Compound & Case & Theory & Remark & Result \\
\hline
clean InP (110) & reaction Zn(CH3)2(g) → ZnCH3* + CH3* (dissociative adsorption; ZnCH3 goes to the P atom and CH3 to the In atom) at two top atoms that face each other across a trough (bare In and bare P), 1.47 nm² supercell & transition-state theory on HSE06-D3(BJ)//r2SCAN+rVV10 & r2SCAN+rVV10 missed its lab check on barriers & log10 of the rate coefficient in s⁻¹ for crossing the barrier out of the adsorbed state at 400 °C 11.6; log10 of the rate coefficient in s⁻¹ for crossing the barrier out of the adsorbed state at 550 °C 11.9; log10 of the rate coefficient in s⁻¹ for crossing the barrier out of the adsorbed state at 700 °C 12.1 \\
O vacancy with added 2 F near the interface of HfO2/SiO2 on Si(001) & 0.1 Å into amorphous SiO$_2$ from interface 1, the upper Si(001) face against SiO$_2$ & r2SCAN meta-GGA & one site in one model; not checked against measurements & passivation reaction energy ΔE$_r$ (products minus reactants, F$_2$ molecules as the atom reservoir, E$_F$ at mid-gap of Si) -8.06 eV; passivation reaction energy (negative if exothermic) from 2 HF, releasing H2 (Fermi level at mid-gap of Si) -2.43 eV \\
reaction Co(Me-amd)2* → Co(Me-amd)* + Me-amd* on Si-terminated CoSi2(111) precovered with 8.1 H per nm² & 1.49 nm² cell, Me-amd: N,N'-dimethylacetamidinate & rev-vdW-DF2 & this method missed its lab check on clean surfaces' barriers; it may split as it lands; the layer has a lower arrangement that the search missed; the saddle has no imaginary mode on a rigid slab & barrier height from the adsorbed reactant to the transition state 0.51 eV \\
amorphous GaZnO_x (Ga/Zn = 1/2) & O atom (bonded to 1 Ga and 2 Zn; 2.67 Å from the defect) at an O vacancy holding one H (charge -1; as H on metal; the missing O was bonded to 1 Ga and 2 Zn; nearest metals Zn at 1.4 Å, Ga at 1.6 Å, Zn at 2.3 Å, Zn at 3.2 Å and Zn at 3.3 Å) & r2SCAN meta-GGA & such values missed their lab check; a learned potential made the glass; metals trap two of the electrons, and in HSE06 such forms are almost never as stable as charge +1 & oxygen-17 quadrupolar coupling C_Q 4.85 MHz; EFG asymmetry parameter η 0.75 \\
aq. ClO⁻ oxidation of GeH$_3$-SiH$_3$ (Ge-Si bond, cluster model for SiGe) & 3 extra explicit waters, c(etchant) = 1 mol/L, oxidation in one step & ωB97M-V/SMD//B3LYP-D4 & this method missed its lab check; only the oxidant's O transfer was searched, and its Cl transfer may be much faster; ωB97M-V's barriers for Ge and SiGe are far above those from measured etch rates & gas-phase ΔE$_{el}$ part of the activation Gibbs energy at 25 °C -49.0 kJ mol⁻¹; implicit solvation contribution to the free energy barrier at 25 °C 47.3 kJ mol⁻¹; ZPE correction to the activation free energy at 25 °C 9.6 kJ mol⁻¹; thermal correction to ΔH‡ at 25 °C (ZPE not included) -2.2 kJ mol⁻¹; ΔG‡ − ΔH‡ at 25 °C (entropic term, −TΔS‡) 56.1 kJ mol⁻¹ \\
the gas-phase protolysis WBr4F + HF → WBr3F2 + HBr & - & CCSD(T)//ωB97X-D3(BJ) & the same calculation in ωB97M-V missed its lab check on transition metals' reaction enthalpies; strong spin-orbit coupling is left out & molar reaction enthalpy Δ$_r$H at T = 298 K -6.9 kJ mol⁻¹ \\
γ-InSe (R3m) with 2 at.% of the Se sublattice occupied by Br (3.4×10^20 cm^-3) & bulk layered crystal, charge-neutral dopants in a periodic supercell, site adjacent to 3 In (upper half of its layer in z), lattice of the undoped host from r2SCAN+rVV10, local symmetry 3m, spin-orbit omitted & TASK on r2SCAN+rVV10 geometries & the same calculation in HSE06 missed its lab check; another form is close in energy, and other methods may prefer it; the sampled k-points may miss some valleys & blue shift of the absorption edge of the undoped host at the same electron concentration in jellium 0.739 eV; optical effective mass of the undoped host with the same number of electrons added in a jellium background 0.361 m₀; bare plasma energy of the jellium-doped host at the same electron density 1.14 eV \\
the reaction Mo(NH2)Cp2* → Mo(NH2)(Cp)* + (Cp)* on Mo/N-terminated β-Mo2N(001) & - & harmonic transition-state theory on RPBE//rev-vdW-DF2 & an adsorbate's ring lies on the surface, and has nearly left its metal & base-10 logarithm of the forward reaction rate constant in s⁻¹ at 200 °C 5.4; base-10 logarithm of the forward reaction rate constant in s⁻¹ at 300 °C 6.7; base-10 logarithm of the forward reaction rate constant in s⁻¹ at 400 °C 7.6 \\
m-HfO$_2$ & lithium–lutetium defect pair (Li$_\text{i}$–Lu$_\text{Hf}$), global-minimum configuration found for each charge state & HSE06 hybrid DFT & not checked against measurements & relaxation volume ΔV$_{rel}$ of the 0 charge state 7.1 Å3; biaxial strain coefficient of the formation energy, (001) plane, tensile strain positive, charge state q = 0 -138 meV/%; strain coefficient of the formation energy for uniaxial stress along [100], tension positive, charge state q = 0 -67 meV/% \\
gaseous InCl3(PMe3) & name: trichloro(trimethylphosphine)indium & G0W0@ωB97X-D3(BJ)//ωB97X-D3(BJ) & not checked against measurements & BE of occupied level 2 (levels counted from the highest, degeneracies grouped) 10.9 eV; BE of occupied level 3 (levels counted from the highest, degeneracies grouped) 11.0 eV; BE of occupied level 4 (levels counted from the highest, degeneracies grouped) 12.0 eV; BE of occupied level 5 (levels counted from the highest, degeneracies grouped) 13.5 eV; BE of occupied level 6 (levels counted from the highest, degeneracies grouped) 14.4 eV; BE of occupied level 7 (levels counted from the highest, degeneracies grouped) 15.1 eV \\
galena (PbS) & substitutional ruthenium impurity at the lead site & HSE06 hybrid DFT & - & shortest Ru–S separation, defect charge +1 2.45 Å; ruthenium displacement from the lattice site in the +1 charge state 0.03 Å; shortest Ru–S separation, defect charge 0 2.46 Å; ruthenium displacement from the lattice site in the 0 charge state 0.03 Å \\
the reaction CHCNH* → CHCN* + H* on Al/Cu-terminated η2-CuAl(001) (axes b < c < a) & - & rev-vdW-DF2 & this method missed its lab check & barrier height from the adsorbed reactant to the transition state 0.78 eV \\
gaseous CoCp(NMe3) & name: (cyclopentadienyl)(trimethylamine)cobalt & ωB97M-V//ωB97X-D3(BJ) & - & energy of the optimised cation relative to the vertically ionised molecule -0.07 eV \\
reaction Ir(MeCp)(chd)* → Ir(MeCp)* + chd* on Ir(111) precovered with 1.2 (MeCp) per nm² & 1.61 nm² cell, chd: 1,3-cyclohexadiene & harmonic transition-state theory on r2SCAN+rVV10//rev-vdW-DF2 & the same calculation in rev-vdW-DF2 missed its lab check on clean surfaces' barriers; the path may rise further; only an estimate, as no saddle converged; may be too fast, as any rise to the separated fragments isn't counted & base-10 logarithm of the forward reaction rate constant in s⁻¹ at 200 °C 3.7; base-10 logarithm of the forward reaction rate constant in s⁻¹ at 300 °C 5.2; base-10 logarithm of the forward reaction rate constant in s⁻¹ at 400 °C 6.2 \\
HCl(ads) → Cl(ads) + H(ads) on RuAl(100) (Al termination) with 5.6 Cl nm⁻² preadsorbed & supercell area of 1.07 nm² & r2SCAN+rVV10//rev-vdW-DF2 & not checked against measurements; an adsorbed state may be short-lived; the search may have missed a lower arrangement of the layer & reaction energy at infinite separation of the adsorbed species -1.12 eV \\
non-crystalline In–Ga–Zn oxide with [In]:[Ga]:[Zn] = 3:2:1 & O atom (bonded to 1 In, 1 Ga and 1 Zn; 1.77 Å from the defect) at interstitial H (charge +1; as a hydroxyl; nearest metals Ga at 2.5 Å, In at 2.7 Å, Zn at 2.8 Å, Ga at 3.1 Å and In at 3.1 Å) & r2SCAN meta-GGA & such values missed their lab check; a learned potential made the glass; includes a lasting rearrangement of the glass & oxygen-17 quadrupolar coupling C_Q 3.84 MHz; EFG asymmetry parameter η 0.22 \\